SiH(NMe2)3 adsorbed on bare monoclinic HfO2(-111), molecularly adsorbed at 0.76 per nm²
functional: r²SCAN+rVV10
shortest bond from adsorbate N to surface Hf: 2.42 Å
shortest bond from adsorbate H to surface Hf: 1.99 Å
shortest bond from adsorbate Si to surface O: 1.76 Å
largest change in Si-N bond length on adsorption: 0.197 Å
largest change in Si-H bond length on adsorption: 0.082 Å
largest change in C-N bond length on adsorption: 0.041 Å